First-principles data

Task: estimate the r²SCAN+rVV10 result for a (100)-oriented surface of B1 zirconium nitride.
Answer: surface energy 1.9 J/m²